Simulation summary

Task: estimate the hybrid DFT (HSE06) result for the (C(O) + Ga(Si)) complex in alpha-quartz silica (space group P3_221) (lowest-energy configuration for each charge state) (remark: the supercell may bias an open shell's anisotropy; not checked against measurements).
Answer: hydrostatic strain-induced shift in formation energy for charge state q = -1 at ΔV/V = -1.5%, with EF at the valence band maximum 69 meV, hydrostatic strain-induced shift in formation energy for charge state q = -1 at ΔV/V = +1.5%, with EF at the valence band maximum -68 meV, strain-induced shift in formation energy under -2% in-plane biaxial strain on (001), q = -1, EF = E_VBM 182 meV, strain-induced shift in formation energy under +2% in-plane biaxial strain on (001), q = -1, EF = E_VBM -192 meV, E_form(ε = -1%) − E_form(ε = 0), uniaxial σ ∥ [100], q = -1, EF = EV, lowest-energy orientation 8 meV and E_form(ε = +1%) − E_form(ε = 0), uniaxial σ ∥ [100], q = -1, EF = EV, lowest-energy orientation -98 meV

Task: estimate the hybrid DFT (HSE06) result for vanadium substituting for Si in 3C-silicon carbide (space group F-43m) (lowest-energy configuration for each charge state) (remark: not checked against measurements).
Answer: hydrostatic strain-induced shift in formation energy for charge state q = +1 at ΔV/V = -1.5%, with EF at the valence band maximum 39 meV, hydrostatic strain-induced shift in formation energy for charge state q = +1 at ΔV/V = +1.5%, with EF at the valence band maximum -37 meV, ΔEf at -2% biaxial strain in the (001) plane, lowest-energy defect orientation, q = +1, EF = E_VBM 134 meV, ΔEf at +2% biaxial strain in the (001) plane, lowest-energy defect orientation, q = +1, EF = E_VBM 67 meV, E_form(ε = -1%) − E_form(ε = 0), uniaxial σ ∥ [110], q = +1, EF = EV, lowest-energy orientation 84 meV and E_form(ε = +1%) − E_form(ε = 0), uniaxial σ ∥ [110], q = +1, EF = EV, lowest-energy orientation 19 meV

Task: estimate the hybrid DFT (HSE06) result for the (F(O) + S(O)) complex in monoclinic hafnia (space group P2_1/c) (lowest-energy configuration for each charge state) (remark: not checked against measurements).
Answer: hydrostatic strain-induced shift in formation energy for charge state q = +1 at ΔV/V = -1.5%, with EF at the valence band maximum 66 meV, hydrostatic strain-induced shift in formation energy for charge state q = +1 at ΔV/V = +1.5%, with EF at the valence band maximum -104 meV, strain-induced shift in formation energy under -2% in-plane biaxial strain on (001), q = +1, EF = E_VBM 524 meV, strain-induced shift in formation energy under +2% in-plane biaxial strain on (001), q = +1, EF = E_VBM -529 meV, strain-induced shift in formation energy for charge state q = +1 with EF at the valence band maximum, uniaxial stress along [100], ε = -1% -11 meV and strain-induced shift in formation energy for charge state q = +1 with EF at the valence band maximum, uniaxial stress along [100], ε = +1% -1 meV

Q: What does hybrid DFT (HSE06) give for the (Ca(Al) + v(O)) complex in sapphire (aluminum oxide) (lowest-energy configuration for each charge state) (remark: not checked against measurements)?
A: The hydrostatic strain-induced shift in formation energy for charge state q = -1 at ΔV/V = -1.5%, with EF at the valence band maximum is 231 meV, the hydrostatic strain-induced shift in formation energy for charge state q = -1 at ΔV/V = +1.5%, with EF at the valence band maximum is -235 meV, the strain-induced shift in formation energy under -2% in-plane biaxial strain on (001), q = -1, EF = E_VBM is 533 meV, the strain-induced shift in formation energy under +2% in-plane biaxial strain on (001), q = -1, EF = E_VBM is -786 meV, the E_form(ε = -1%) − E_form(ε = 0), uniaxial σ ∥ [100], q = -1, EF = EV, lowest-energy orientation is 88 meV and the E_form(ε = +1%) − E_form(ε = 0), uniaxial σ ∥ [100], q = -1, EF = EV, lowest-energy orientation is -141 meV.